First-principles data

compound, case, functional, remark, result
the reaction NiCp(NO)* → Ni(cyclo[CCHCHCHCH])(NO)* + H* on Al-terminated Ni2Al3(10-11), -, optB88-vdW//rev-vdW-DF2, "the same calculation in rev-vdW-DF2 missed its lab check; it probably has a faster way to split; only an estimate, as no saddle converged; further bonds break past the saddle", activation barrier from the adsorbed reactant 0.45 eV; energy of the transition state relative to the gas-phase reactant -3.02 eV
reaction Ir(C2H4)2(acac)* → Ir(C2H4)(acac)* + C2H4* on Ir(100), acac: acetylacetonate, rev-vdW-DF2, this method missed its lab check; it probably has a faster way to split, activation barrier from the adsorbed reactant 0.16 eV; energy of the transition state relative to the gas-phase reactant -3.43 eV
SiH2I2* dissociation to SiH2I* and I* on the Ni/Si-terminated NiSi(111) surface at a preadsorbed CO coverage of 8.6 nm⁻², 1.16 nm² of surface per periodic cell, optB88-vdW//rev-vdW-DF2, "the same calculation in rev-vdW-DF2 missed its lab check on clean surfaces' barriers; the surface itself rearranges; it may split as it lands; the layer rearranges into a higher form than its reference, and a lower one may exist", activation barrier from the adsorbed reactant 2.09 eV
the reaction Mo(PhEt)2* → Mo(cyclo[C(CHCH3)CHCHCHCHCH])(PhEt)* + H* on Mo(110) precovered with 4.6 H per nm², "1.75 nm² cell, PhEt: ethylbenzene", rev-vdW-DF2, this method missed its lab check on clean surfaces' barriers, activation barrier from the adsorbed reactant 0.38 eV
CH3OH* → CH3* + OH* on CH2CHCH2-precovered Rh(111) (3.0 CH2CHCH2/nm²), 1.01 nm² of surface per periodic cell, RPBE//rev-vdW-DF2, "a lower path, on which other bonds change too, may exist; the reactant is unbound in this method, so this means little", activation barrier from the adsorbed reactant 2.35 eV
the reaction Al(C2H5)3* → Al(C2H5)2* + C2H5* on Al-terminated RuAl(100) precovered with 1.9 dmbd per nm², "1.61 nm² cell, dmbd: 2,3-dimethylbutadiene", RPBE//rev-vdW-DF2, "the layer rearranges into a higher form than its reference, and a lower one may exist; the reactant is unbound in this method, so this means little", activation barrier from the adsorbed reactant 1.25 eV
reaction AlH(N(CH3)3)* → Al(N(CH3)3)* + H* on Al/Cu-terminated θ-CuAl2(101), -, r2SCAN+rVV10//rev-vdW-DF2, the same calculation in rev-vdW-DF2 missed its lab check, activation barrier from the adsorbed reactant 0.22 eV
reaction O2* → 2 O* on Si-terminated Mo3Si(110) precovered with 17.0 O per nm², 1.35 nm² of surface per periodic cell, r2SCAN+rVV10//rev-vdW-DF2, the same calculation in rev-vdW-DF2 missed its lab check on clean surfaces' barriers; the surface itself rearranges; the layer rearranges into a lower form than its reference; an adsorbed state may be short-lived; it may split as it lands; the layer has a lower arrangement that the search missed; counts from the reactant's rearranged layer; the search may have missed a lower arrangement of the layer; may include a further rebuilding of the surface, activation barrier from the adsorbed reactant 0.63 eV
reaction Ru(CH3CH)Cp(CO)2* → RuCp(CO)2* + CH3CH* on Ru(10-11), -, RPBE//rev-vdW-DF2, "an adsorbate's ring lies on the surface, and has nearly left its metal; a lower path, on which other bonds change too, may exist", activation barrier from the adsorbed reactant 0.23 eV
reaction SiH3Cl* → SiH2Cl* + H* on Si-terminated CoSi2(111) precovered with 1.3 iPr-amd per nm², "1.49 nm² cell, iPr-amd: N,N'-diisopropylacetamidinate", r2SCAN+rVV10//rev-vdW-DF2, the same calculation in rev-vdW-DF2 missed its lab check on clean surfaces' barriers; DFT didn't follow the whole path, activation barrier from the adsorbed reactant 0.37 eV; reverse activation barrier from the separately adsorbed products 1.72 eV
reaction Al(N(CH3)2)2(hfac)* → Al(N(CH3)2)2* + hfac* on Al/Cu-terminated η2-CuAl(001) (axes b < c < a), hfac: hexafluoroacetylacetonate, RPBE//rev-vdW-DF2, "the barrier may be too low, as DFT didn't follow the whole path", activation barrier from the adsorbed reactant 0.75 eV; energy of the transition state relative to the gas-phase reactant -0.41 eV